First-principles data

CaLaCu4Si2 (P-6m2) was studied in r2SCAN, where its G equals 41.1 GPa, its elastic modulus equals 105 GPa, its Poisson ratio equals 0.28, its ρ_calc equals 5.57 g/cm³, its bulk modulus of elasticity equals 74.5 GPa and its universal elastic anisotropy (AU) equals 1.4.
Within r²SCAN+rVV10, AuSnSb2 (Cmmm) is found to have a G of 24.7 GPa, an elastic modulus of 66.5 GPa, a Poisson ratio of 0.34, a ρ_calc of 9.14 g/cm³, a bulk modulus of elasticity of 71.2 GPa and a universal elastic anisotropy (AU) of 5.0.
Within r2SCAN, orthorhombic intermetallic Nb₁₁W (Immm) is found to have a G of 27.2 GPa, an elastic modulus of 77.7 GPa, a Poisson ratio of 0.43, a ρ_calc of 9.37 g/cm³, a bulk modulus of elasticity of 183 GPa and a universal elastic anisotropy (AU) of 3.4.
rhombohedral O₆Pb₂SbTm (R3̄) was studied in r2SCAN, where its G equals 59.1 GPa, its elastic modulus equals 155 GPa, its Poisson ratio equals 0.31, its ρ_calc equals 9.45 g/cm³, its bulk modulus of elasticity equals 135 GPa and its universal elastic anisotropy (AU) equals 0.39.